Computed values

Crystal; Symmetry; Case; Theory; Remark; Surface energy [J/m2]; observed
Au; Fm-3m; (001) surface, 6.1 Å film; GGA-PBE; doubtful: it includes the strain energy of another functional's geometry; 0.91; Au (Fm-3m): mean surface energy = 1.41 J/m² (at melting point, in vacuum, zero creep)
Hf3TiN2; Amm2; (010) surface, 15.0 Å film; PET-OMat-S (machine-learned potential); -; 2.00; -
clinoenstatite-type MgGeO3 (001); -; 5.1 Å film; PBE+D3(BJ); doubtful: it includes the strain energy of another functional's geometry; 1.38; -
FeCo2; Cmcm; (001) surface, 8.1 Å film; EAM (force field); -; 1.79; -
EuCa (11-20); P-6m2, hexagonal; 11.7 Å film; MACE-MPA-0 (machine-learned potential); -; 0.44; -
ordered CuCl0.5Br0.5 (010); Pmc21, orthorhombic; 13.2 Å film; DFT-LDA; doubtful: it includes the strain energy of another functional's geometry; 0.03; -
pyrite-type CuS2 (001); -; 5.7 Å film; GGA-PBEsol; -; 0.33; -
wurtzite ZnSe; P63mc; (10-10) surface, 14.0 Å film; Stillinger-Weber (force field); -; 0.82; ZnSe (F-43m): surface energy = 0.6 J/m² ((110) face, fracture energy, fracture experiments)
Ru2P (111); Fm-3m, cubic; 9.5 Å film; r²SCAN; -; 1.91; -
ordered SnSe0.5Te0.5 (11-20); R-3m, rhombohedral; 4.3 Å film; r²SCAN; -; 0.15; -
α-quartz GeO2 (0001); -; 11.4 Å film; SCAN; doubtful: it includes the strain energy of another functional's geometry; 0.71; -
SnGeSb2Te5; Cm; (010) surface, 9.3 Å film; r²SCAN; -; 0.21; -
NaBa3N; P63/mmc; (11-20) surface, 16.7 Å film; PET-OMat-S (machine-learned potential); -; 0.10; -
hexagonal FeGe (10-10); P6/mmm, hexagonal; 7.2 Å film; GGA-PBE; -; 1.32; -
rocksalt NaF (001); -; 9.4 Å film; rSCAN; doubtful: it includes the strain energy of another functional's geometry; 0.38; -
ZrTiNbN3; Imm2; (010) surface, 8.8 Å film; PET-OMAD-S (machine-learned potential); -; 1.24; -